Computed values

Calculations on bismuth-IV (-1% equibiaxial strain in (001)) with PET-OMat-S (machine-learned potential) yield an energy relative to the unstrained cell of 1.175 meV/atom and a mean in-plane stress, positive in tension of -0.589 GPa.
With MACE-MPA-0 (machine-learned potential), we obtain for a sheet of FeGa2S4 (+1.5% biaxial strain in its plane) an energy relative to the unstrained cell of 3.125 meV/atom and a mean in-plane stress, positive in tension of 2.008 N/m.
With PET-OMAD-S+D3(BJ) (machine-learned potential), we obtain for sulfur [P3121] (+2.25% equibiaxial strain in (0001)) (remark: doubtful: it relaxed to a cell whose proportions differ from the given one's by over 8%) an energy relative to the unstrained cell of 1.749 meV/atom and a mean in-plane stress, positive in tension of 0.452 GPa.
Calculations on Cu1 O2 Rb3 [R-3c] (under +0.75% shear between [0001] and [11-20]) with PBE yield an energy relative to the unstrained cell of 0.043 meV/atom.
With MACE-MPA-0 (machine-learned potential), we obtain for PtNi3GeSi3 [Pm] (-1.2% uniaxial strain along [010]) an energy relative to the unstrained cell of 0.416 meV/atom and a uniaxial stress, positive in tension of -0.832 GPa.
Calculations on Al2 S1 Se1 [P-6m2] ((0001) in-plane biaxial strain of +2.25%, no out-of-plane cell relaxation) with PBE+D3(BJ) yield an energy relative to the unstrained cell of 8.775 meV/atom and a mean in-plane stress, positive in tension of 2.667 GPa.
With SevenNet-0 (machine-learned potential), we obtain for LiCo2O4 [P2/m] (+1.5% uniaxial strain along [010]) an energy relative to the unstrained cell of 0.836 meV/atom and a uniaxial stress, positive in tension of 1.868 GPa.
Calculations on Mo1 S4 Ti1 [P-6m2] (uniaxial strain ε = -0.5% along [1-100]) with rev-vdW-DF2 yield an energy relative to the unstrained cell of 0.269 meV/atom and a uniaxial stress, positive in tension of -0.806 GPa.
Calculations on Ge3 Si5 [P-43m] (uniaxial strain ε = -1.5% along [110]) with GFN1-xTB (tight binding) yield an energy relative to the unstrained cell of 1.836 meV/atom and a uniaxial stress, positive in tension of -1.719 GPa.
With PET-MAD-S 1.6 (machine-learned potential), we obtain for Al6 Cu3 Ir1 Ru4 [Amm2] ((001) in-plane biaxial strain of +1.5%, no out-of-plane cell relaxation) an energy relative to the unstrained cell of 7.702 meV/atom and a mean in-plane stress, positive in tension of 6.085 GPa.
With PBEsol, we obtain for SiGe7 [P-43m] (+1% biaxial strain in the (110) plane) an energy relative to the unstrained cell of 2.212 meV/atom and a mean in-plane stress, positive in tension of 1.605 GPa.
Calculations on Ta1 W1 [Cmme] (+1% equibiaxial strain in (100)) with PET-OMAD-S (machine-learned potential) yield an energy relative to the unstrained cell of 3.042 meV/atom and a mean in-plane stress, positive in tension of 2.968 GPa.
With rigid-ion Morse (force field), we obtain for MgZn5O6 [P3m1] (+3% biaxial strain in the (10-10) plane) an energy relative to the unstrained cell of 10.11 meV/atom and a mean in-plane stress, positive in tension of 4.710 GPa.
With EAM (force field), we obtain for Co7 Mo3 Ti3 [R3m] (-0.75% equibiaxial strain in (11-20)) an energy relative to the unstrained cell of 1.311 meV/atom and a mean in-plane stress, positive in tension of -2.059 GPa.
With PBE, we obtain for α-quartz silica (-1.2% equibiaxial strain in (0001)) an energy relative to the unstrained cell of 1.346 meV/atom and a mean in-plane stress, positive in tension of -0.950 GPa.
With PET-MAD-S 1.6 (machine-learned potential), we obtain for Ba2 O6 Ti1 Zr1 [P4mm] (+1.5% equibiaxial strain in (001)) an energy relative to the unstrained cell of 6.062 meV/atom and a mean in-plane stress, positive in tension of 4.554 GPa.